Computed values

cubic trifluorosulfonium tetrafluoroborate ((SF$_{3}$)(BF$_{4}$)) [P2$_{1}$3], (210) slab; r2SCAN+rVV10; surface energy 0.15 J/m²
monoclinic Cu$_{2}$BaKSb$_{2}$ (011) [P2$_{1}$/c]; r2SCAN+rVV10; surface energy 0.67 J/m²
tetragonal Al$_{3}$Re$_{4}$ (105) [I4/mmm]; r2SCAN meta-GGA; surface energy 2.26 J/m²
rhombohedral Sn$_{2}$Mn$_{3}$S$_{2}$ (0001) [R$\bar{3}$m]; r2SCAN meta-GGA; surface energy 0.47 J/m²
hexagonal CuPt$_{4}$La (11$\bar{2}$0) [P$\bar{6}$m2]; r2SCAN meta-GGA; surface energy 1.65 J/m²
Pd5Au2O8 [P21/c], (100) surface; r2SCAN meta-GGA; surface energy 1.18 J/m²
tetragonal NiCo (213) [I4$_{1}$/amd]; r2SCAN meta-GGA; surface energy 2.54 J/m²
monoclinic Ta$_{2}$Ti$_{2}$O$_{9}$ (11$\bar{2}$) [C2/m]; r2SCAN meta-GGA; surface energy 0.85 J/m²